DFT results

SrBaTe2(110) surface (P4/mmm, tetragonal), 13.6 Å film / LDA / E_vac − E_VBM 4.6 eV
Nb2CaO6(010) surface (C2/m, monoclinic), 3.8 Å film / PBEsol / E_vac − E_VBM 7.2 eV
Ga4AlP4Sb (Cm), (010) surface, 3.9 Å film / PBEsol / E_vac − E_VBM 5.4 eV
Bi2MgBa2(100) surface (Cmc21, orthorhombic), 5.0 Å film / r2SCAN / E_vac − E_VBM 2.8 eV
In3AsS3 (Cm), (010) surface, 8.1 Å film / r²SCAN+rVV10 / E_vac − E_VBM 6.1 eV
CsH(10-10) surface (P63/mmc, hexagonal), 18.6 Å film / SCAN / E_vac − E_VBM 2.3 eV
CdMgS2(100) surface (P-4m2, tetragonal), 18.3 Å film / r2SCAN / E_vac − E_VBM 6.3 eV
NiGaO3 (R-3), (100) surface, 8.2 Å film / PBEsol / E_vac − E_VBM 6.8 eV